FrCs2NbO4 (space group I-42m) was studied in hybrid DFT (HSE06), where its conduction-band effective mass equals 0.45 m0. Within DFT-PBEsol, a neutral O interstitial in TlNiGaF6 (space group P312) (27-atom cell) is found to have a calculated widest gap in the density of states around EF of 1.344 eV and a calculated E_gap (HOMO-LUMO) of 1.344 eV. Within DFT (r2SCAN), a neutral Zn-on-Al antisite in Zn2InAl3O8 (space group R-3m) (28-atom cell) is found to have an average outward breathing displacement of the defect's nearest neighbours of 0.099 angstrom and a largest displacement of a host atom of 0.109 angstrom. The (010) surface of NaAuSe2 (space group P21/c) (16.7 Å film) was studied in DFT (r2SCAN), where its ⟨dNN⟩ equals 2.584 angstrom, its separation of the film's two opposite outermost atomic planes equals 15.41 angstrom and its shortest interatomic distance equals 2.359 angstrom. The neutral point defect V_Ta (site 1 of 2) in N7Nb2Ta2Ti3 (space group Cm) (42-atom supercell) was studied in DFT (r2SCAN), where its electronic DOS in a window of about ±0.4 eV centered on the Fermi energy equals 0.421 states/eV per atom. Within DFT (r2SCAN), the point defect Au_Ni (4-fold site) in B3Ni5 (space group Fmmm) (1/20 substitution) is found to have a unit-cell edge length a of 7.387 angstrom, a b-axis length of 7.404 angstrom, a length of lattice vector c of 10.20 angstrom, a mean distance between the dopant and its 4 nearest neighbours of 2.202 angstrom and a relative change in volume per atom of 3.385 %. A nanosheet of ClI2InPb was studied in DFT-PBEsol, where its unit-cell edge length a equals 4.504 angstrom, its b-axis length equals 10.94 angstrom and its thickness excluding van der Waals radii equals 5.928 angstrom. Within r²SCAN+D3(BJ), a nanosheet of Ni2S3Ta (space group P21/m) (thickness 1 layer) is found to have a formation energy of -0.70 eV per atom. Within DFT (r2SCAN), the point defect Sn_Si in Mg2Si2Y (space group P2/m) (1/12 substitution) is found to have an energy of substitution of 0.51 eV. Within PET-OMat-S+D3(BJ) (machine-learned potential), the neutral point defect V_S (site 3 of 6) in Cd2S3Zn (space group Cm) (supercell size: 36 atoms, reference: pure elements) is found to have an E_form of 2.88 eV. Ag2CuAl2 (space group R-3m) was studied in PET-OMat-S (machine-learned potential), where its formation energy equals -0.07 eV per atom. ordered In0.125Ga0.625Al0.25P0.25As0.75 (space group Fmm2) was studied in DFT (r2SCAN), where its harmonic mean of the directional hole effective masses equals 0.183 m0 and its E_mix (ref. In3AlPAs3 and Ga3AlPAs3, both Pmm2) equals 8.629 meV atom⁻¹. Within r²SCAN+rVV10, the (001) surface plane of BiCoZr3 (space group P21/m) (13.9-Å-thick slab) is found to have an E_surf of 1.45 J/m2. TiSn2S4Te2 (space group Cm) was studied in HSE06+D3(BJ), where its formation energy equals -0.66 eV per atom. Within HSE12, the (100) surface plane of Mo2Nb3W3 (space group Immm) (9.0-Å-thick slab) is found to have a WF of 4.67 eV. The neutral point defect Cu_i in Ba3In2O5Se (space group P4/mmm) (supercell size: 33 atoms, reference: pure elements) was studied in rev-vdW-DF2 (remark: doubtful: it includes the strain energy of another functional's geometry), where its E_form equals 2.52 eV. Within DFT (LDA), a neutral Zn-on-Cd antisite in Cd2Zn3SSe4 (space group C2) (40-atom cell, from the pure elements) (remark: doubtful: it includes the strain energy of another functional's geometry) is found to have an E_form of 0.10 eV. Within rSCAN, LuO16Sc2Ta4Y (space group C2) (remark: doubtful: it includes the strain energy of another functional's geometry) is found to have an E_mix (ref. LuScTa2O8 and YScTa2O8, both C2) of 0.172 meV atom⁻¹. The (100) surface plane of AuGaMg2Sr (space group I4mm) (4.4-Å-thick slab) was studied in optB88-vdW, where its calculated electronic band gap equals 0.00 eV. Within DFT (r2SCAN), HfZrTi2O8 (space group P422) is found to have a mean atomic volume of 10.4 Å^3/atom. Within PET-OMAD-S (machine-learned potential), Ca4GeS2Te3 (space group P1) is found to have a Voigt–Reuss–Hill shear modulus of 26.95 GPa, a Hill Young's modulus EH of 66.65 GPa, a highest zone-center phonon frequency of the computed cell of 239.2 cm^-1, an E_mix (ref. Ca4GeS5 and Ca4GeTe5, both I4) of 49.71 meV atom⁻¹, a Poisson's ratio (Voigt–Reuss–Hill average) of 0.236 and a longitudinal wave speed cL in a polycrystal of 4.344 km/s. The (110) surface plane of chalcopyrite AlLiTe2 (11.2-Å-thick slab) was studied in HISS, where its electron affinity χ equals 3.39 eV. Within DFT-PBEsol, the point defect In_Ge in CrFeGeRu (space group R3m) (1/8 substitution) (remark: doubtful) is found to have a total magnetic moment per cell of 0.165 Bohr magnetons and a maximum atom-resolved spin moment of 2.027 Bohr magnetons. Within PBE0, Al2InN3 (space group Pmn21) is found to have a calculated electronic band gap of 3.20 eV. Within HSE03, the (010) surface of AuAlS2 (space group P2/c) (10.6 Å film) is found to have an electron affinity χ of 3.53 eV. Pb substituting for Sn in In3Sn (space group P4/mmm) (1 in 8) was studied in vdW-DF3-opt2, where its energy of substitution equals -0.04 eV. W substituting for Nb in VTa2NbC4 (space group R-3m) (1 in 4) was studied in DFT (r2SCAN), where its energy of substitution equals 1.68 eV. Within hybrid DFT (HSE06), the (11-20) surface plane of LaMgPd4Sc2 (space group R-3m) (6.8-Å-thick slab) is found to have a calculated electronic band gap of 0.00 eV. SrCaPdNiAs4 (space group P1) was studied in LAK (remark: doubtful: it includes the strain energy of another functional's geometry), where its E_mix (ref. Sr2PdNiAs4 and Ca2PdNiAs4, both Amm2) equals 4.749 meV atom⁻¹. Within DFT (r2SCAN), a (110) film of PtPdCu2 (about 8 Å thick, with Au for the outermost Cu) is found to have a WF of 5.41 eV. Within SevenNet-l3i5 (machine-learned potential), the neutral point defect Cu_i in Ag2AuF6Ga (space group C2/m) (supercell size: 30 atoms, reference: pure elements) is found to have an E_form of 0.49 eV. The (110) surface plane of Nb5Ta2 (space group I4/mmm) (11.6-Å-thick slab) was studied in hybrid DFT (HSE06) (remark: doubtful: it includes the strain energy of another functional's geometry), where its E_surf equals 2.36 J/m2.